Computed values

amorphous InGaZnO4 (a-InGaZnO4), In atom (neighbours O at 2.10, 2.14, 2.19, 2.21 and 2.25 Å; nearest metal In at 3.23 Å; 4.96 Å from the defect) at an O vacancy (charge +1; the missing O was bonded to 1 In, 1 Ga and 2 Zn; nearest metals Ga at 1.9 Å, Zn at 2.2 Å, Zn at 2.3 Å, In at 2.5 Å and Zn at 3.3 Å) by r²SCAN (remark: a learned potential made the glass; it may ionize in a larger cell; this form is never the stable one in HSE06) -> atomic s spin population ρ_s in the PAW sphere 0.008 electrons, p-electron spin moment of the atom within its PAW sphere 0.003 electrons, l = 2 spin population in the atom's PAW augmentation sphere 0.000 electrons